Calculated properties

compound & space group & theory & computed band gap [eV] & expt. \\
\hline
NaGe2Cl5 & C2 & HSE06 hybrid DFT & 4.26 & - \\
trigonal Cs₄Zn₇Te₅O₂₄ & #149 & r2SCAN+rVV10 & 2.17 & - \\
tetragonal Li₃GaB₂O₆ & #122 & DD-r2SCANH with spin-orbit coupling & 9.14 & - \\
rhombohedral K₄BeSb₂ & #166 & HSE06 hybrid DFT & 1.62 & - \\
tetragonal CsRb₂(BF₄)F₂ & #115 & HSE06 hybrid DFT & 5.93 & - \\
orthorhombic MgSiN₂ & - & DD-r2SCANH & 6.60 & band gap = 5.6 eV (X-ray emission and absorption) \\
orthorhombic NiFe₂O₄ & #51 & r2SCAN+U & 2.04 & - \\
tetragonal La₅Nb₃N₁₀ & #99 & r2SCAN meta-GGA & 0.00 & - \\
orthorhombic CaLa₂S₄ & #55 & HSE06 hybrid DFT & 2.20 & CaLa2S4 (Th3P4 type, I-43d): band gap = 2.7 eV (powder) \\
tetragonal NaBF₄ & #121 & DD-r2SCANH & 15.28 & - \\
monoclinic BiCl₃ & #14 & HSE06 hybrid DFT & 4.01 & - \\
orthorhombic Ba₄SbI₅ & #71 & HSE06 hybrid DFT & 1.96 & - \\
pyrochlore Hg₂Ni₂SF₆ & - & r2SCAN meta-GGA & 1.28 & - \\
monoclinic Li₅IO₆ & #12 & r2SCAN meta-GGA & 3.64 & - \\
tetragonal Sr₃N₂Te & #123 & r2SCAN meta-GGA & 0.00 & - \\
monoclinic PtSi₂As₂ & #9 & r2SCAN+rVV10 & 0.44 & - \\